DFT results

With PBEsol, we obtain for ReCo2Si (Fm-3m, #225) a density of states within about 0.2 eV of the Fermi level of 1.725 states/eV per atom, a mean Fermi velocity of 1.563 10⁵ m/s, a spin polarisation near the Fermi level of -45.54 % and a largest spin moment on one atom of 0.978 μB.